Simulation summary

compound & space group & case & functional & remark & result \\
\hline
IrMn$_3$ & - & slab cut parallel to the (0001) plane, about 8 Å thick, with Mg for the outermost Mn & DFT-PBEsol & - & average distance from each atom to its closest neighbor 2.443 Å; vertical distance between the top and bottom atoms 6.952 Å; substituent–host nearest-neighbor distance in the film 2.639 Å \\
tetragonal In$_3$PSb$_2$ & I$\bar{4}$m2 & (100) slab, 6.8 Å film & PBE+D3(BJ) & doubtful: it includes the strain energy of another functional's geometry & surface formation energy 0.63 J/m2 \\
CoFe & Imma & (001) surface, 7.9 Å film & DFT-PBEsol & - & surface formation energy 2.61 J/m2 \\
trigonal GaIn$_3$Se$_2$S$_2$ & P3m1 & - & revTPSS & doubtful: it includes the strain energy of another functional's geometry & energy of mixing ΔE$_{mix}$ (reference states: In$_2$SeS and Ga$_2$SeS, both in space group P$\bar{6}$m2) 27.00 meV/atom \\